Computed values

- N2H4 adsorbed on CH2CHCHCH2-precovered Ru(0001) with 2.0 CH2CHCHCH2 per nm², 1.02 nm² cell: RPBE//rev-vdW-DF2 (remark: the same calculation in rev-vdW-DF2 missed its lab check on clean surfaces) E_ads (negative if bound) -0.19 eV, weakening of adsorption relative to the clean surface (positive if weaker) 0.60 eV
- HCOOH adsorbed on the Rh(211) surface with 1.7 preadsorbed acetylacetonate ligands per nm², 1.78 nm² cell, acac: acetylacetonate: r2SCAN+rVV10//rev-vdW-DF2 (remark: the same calculation in rev-vdW-DF2 missed its lab check on clean surfaces; the slab's lower magnetic state isn't used) E_ads (negative if bound) -1.15 eV
- Ir(EtCp)(chd) adsorbed on Ir(211) precovered with 7.7 CO per nm², 1.82 nm² cell, chd: 1,3-cyclohexadiene: optB88-vdW//rev-vdW-DF2 (remark: the same calculation in rev-vdW-DF2 missed its lab check on clean surfaces; an adsorbate's ring lies on the surface, and has nearly left its metal) E_ads (negative if bound) -2.32 eV, weakening of adsorption relative to the clean surface (positive if weaker) 2.52 eV